First-principles data

At the r2SCAN+rVV10 level, a-Ge30Se36Te34 (remark: a learned potential made the glass; its conductivities tend to be high) shows a minimum thermal conductivity κ_min at 300 K from the Cahill model of 0.25 W/(m K), a high-temperature amorphous limit of thermal conductivity (Cahill–Pohl) of 0.25 W/(m K), a longitudinal wave velocity of 2.20 km/s and a S-wave velocity of 1.21 km/s.

At the r²SCAN level, a-Ge19Si44Te37 (remark: a learned potential made the glass) shows a DC dielectric constant of 15.675.

According to r2SCAN+rVV10, amorphous Sb48Ge17Te35 (remark: a learned potential made the glass) has a harmonic phonon specific heat at 500 K of 0.214 J g⁻¹ K⁻¹ and a harmonic phonon specific heat at 600 K of 0.215 J g⁻¹ K⁻¹.

According to r2SCAN+rVV10, amorphous Hf60La30Si10 oxide (remark: a learned potential made the glass) has a harmonic phonon specific heat at 100 K of 0.135 J g⁻¹ K⁻¹, a harmonic phonon specific heat at 150 K of 0.195 J g⁻¹ K⁻¹, a harmonic phonon specific heat at 200 K of 0.241 J g⁻¹ K⁻¹, a harmonic phonon specific heat at 250 K of 0.275 J g⁻¹ K⁻¹, a harmonic phonon specific heat at 300 K of 0.300 J g⁻¹ K⁻¹ and a harmonic phonon specific heat at 400 K of 0.332 J g⁻¹ K⁻¹.